According to PET-OMat-S (machine-learned potential), Ga4HgZnAg2Sm2 in C222, no. 21 has a heat of formation of -0.41 eV atom⁻¹.

According to DFT-PBEsol, Ga3PtBa in I4mm, no. 107 has a heat of formation of -0.66 eV atom⁻¹.

As measured, SrI2 (Pbca) has a formation enthalpy of -135.5 kcal/mol (298 K). According to DFT-PBEsol, SrI2 in P-62m has a heat of formation of -1.89 eV atom⁻¹.

At the DFT-HSE06 level, Ag2Ca2SeTeF2 in P4mm, no. 99 shows a heat of formation of -2.06 eV atom⁻¹.

According to DFT-HSE06, TaYN2O in Fmm2, no. 42 has a heat of formation of -1.99 eV atom⁻¹.

At the DFT-r2SCAN level, PtNb2V in P4_2/mmc, no. 131 shows a heat of formation of -0.42 eV atom⁻¹.

According to DFT-PBEsol, Sc4CN in P2/m, no. 10 has a heat of formation of -0.92 eV atom⁻¹.

According to DFT-r2SCAN, SnBa2GeO6 in P2_1, no. 4 has a heat of formation of -2.37 eV atom⁻¹.

According to DFT-PBEsol, Ir5Ta in C2/m, no. 12 has a heat of formation of -0.35 eV atom⁻¹.

At the OFR2 level, BiSnIn2Au in P3m1, no. 156 shows a heat of formation of -0.05 eV atom⁻¹.

In the lab, Bi2Se2Te (R-3m) shows a formation enthalpy of -128 kJ/mol. According to DFT (LDA), Bi2Se2Te in Immm has a heat of formation of -0.15 eV atom⁻¹.

At the RPA@r2SCAN level, Cd2GeO4 in I-42m, no. 121 shows a heat of formation of -1.53 eV atom⁻¹.